Simulation summary

At the SOGGA level, Zn3Pt4Mg [I4/mmm] ((100)-plane biaxial strain: -2.4%) shows a density of states within about 0.2 eV of the Fermi level of 0.212 states/eV per atom, an energy relative to the unstrained cell of 14.37 meV/atom and a mean in-plane stress, positive in tension of -7.045 GPa.